We ran ωB97X-D3(BJ) on gaseous SiMe3(Me-amd) (name: (N,N'-dimethylacetamidinato)trimethylsilane) and found that its smallest C–Si–N bond angle is 84 deg, its largest carbon–silicon–nitrogen bond angle is 160 deg and its N–Si–N valence angle is 54 deg.